Calculations on the (001) facet of tetragonal AlGa3Pt4Ca2 in P-4m2 (terminated by Ga over 2 Pt) with r2SCAN yield a WF of 4.66 eV.